DFT results

- TaNiAl2 (I-4m2), (100) surface, 5.7 Å film: DFT (PBE) work function 4.3 eV
- TiRuO₄ (0 1 0) (Cmmm), film 6.7 angstroms in thickness: DFT (PBE) work function 5.8 eV
- BeNi (1 1 0) (Pm3̄m), film 5.5 angstroms in thickness: r2SCAN+rVV10 work function 5.2 eV
- WSiC₂ (112̄0) (R3m), film 7.8 angstroms in thickness: r2SCAN meta-GGA work function 4.6 eV
- TiSnSe4 (P2/m), sheet, 1 layer: DFT-LDA work function 6.0 eV
- gold (0 0 1), film 8.3 angstroms in thickness: r2SCAN meta-GGA work function 5.1 eV [expt.: work function = 5.47 eV (fcc, single crystal, (001) face)]
- hexagonal diamond Sn (P63/mmc), (0001) surface, 11.6 Å film, hydrogen-capped: DFT (PBE) work function 4.5 eV
- FeSi-type cobalt monosilicide (0 0 1), film 8.8 angstroms in thickness: DFT (PBE) work function 4.5 eV [expt.: CoSi (P213): work function = 4.87 eV (polycrystal)]
- TiGeSi (0 1 0) (Fdd2), film 10.8 angstroms in thickness: RPBE work function 3.6 eV
- Rh₂Cu (1 0 1) (I4/mcm), film 5.5 angstroms in thickness: DFT (PBE) work function 4.9 eV
- PdSn₄ (1 1 0) (Ccce), film 8.4 angstroms in thickness: r2SCAN meta-GGA work function 4.3 eV
- α-bismuth (112̄0), film 9.2 angstroms in thickness: PBEsol+D3(BJ) work function 4.1 eV [expt.: Bi (R-3m): work function = 4.4 eV (average of many determinations)]
- CuNi₃, (111)-oriented film, around 8 angstroms thick, outermost copper swapped out for cobalt: r2SCAN meta-GGA work function 5.0 eV
- ordered Ta₀.₅Nb₀.₅N (112̄0) (P6̄m2), film 7.4 angstroms in thickness: DFT (PBEsol) work function 4.1 eV
- Mn₃Sn (0001) (P6₃/mmc), film 4.3 angstroms in thickness: DFT (PBE) work function 4.3 eV
- TaMoN (1 0 0) (P4/nmm), film 4.6 angstroms in thickness: DFT (PBEsol) work function 4.2 eV
- L11 CuNi (112̄0), film 8.7 angstroms in thickness: DFT-LDA work function 4.8 eV
- SnGeTe4, sheet: r2SCAN meta-GGA (remark: doubtful) work function 5.2 eV
- cubic vanadium monocarbide (0 0 1), film 6.2 angstroms in thickness: DFT-LDA work function 4.6 eV [expt.: VC (Fm-3m): work function = 3.8 eV]
- FeSi-type RhSn (0 0 1), film 10.2 angstroms in thickness: PW91 work function 4.5 eV
- AuTlSe₂ (1 0 0) (I4̄m2), film 5.5 angstroms in thickness: DFT (PBEsol) (remark: doubtful: the cells may differ in a second way, such as a distortion that only some of them made, so their differences needn't come from the stated change) work function 4.9 eV
- LaPd₂Sb₂ (1 0 0) (P4/nmm), film 9.4 angstroms in thickness: DFT (PBE) work function 4.1 eV
- VWSi₄ (1 0 0) (C2/m), film 3.9 angstroms in thickness: DFT (PBE) work function 4.4 eV
- MnFePdSi (1 1 0) (F4̄3m), film 4.1 angstroms in thickness: RPBE work function 4.1 eV
- Ti₂NbN₃ (0 0 1) (I4/mmm), film 12.9 angstroms in thickness: DFT (PBEsol) work function 3.1 eV
- α-tungsten diphosphide (1 1 0), film 11.6 angstroms in thickness: DFT (PBEsol) work function 5.0 eV
- HfTiGe₂Si₂ (1 0 0) (C2), film 6.6 angstroms in thickness: DFT (PBEsol) work function 4.1 eV
- HfVS₄ (C2/m), 2D sheet, 2 layers thick: r2SCAN meta-GGA work function 6.2 eV
- ordered TiSi₀.₅Ge₀.₅ (1 0 0) (Pmn2₁), film 3.7 angstroms in thickness: r2SCAN meta-GGA work function 4.4 eV
- tantalum digermanide, (0001)-oriented film, around 9 angstroms thick, outermost germanium swapped out for arsenic: DFT (PBEsol) work function 4.5 eV
- ordered Si₀.₅Ge₀.₅C (1 1 0) (P4/mmm), film 6.4 angstroms in thickness: DFT (PBE) work function 4.4 eV
- Mg2Pb, (110) film, about 10 Å thick, with Sn for the outermost Pb: DFT (PBE) work function 3.6 eV